Computed values

Formula	Symmetry	Functional	Average on-site IFC (Ba) [N/m]	Average on-site IFC (Cu) [N/m]	Average on-site IFC (W) [N/m]	Average on-site IFC (O) [N/m]
WCuBa2O6	I4/mmm	r²SCAN	107	162	584	186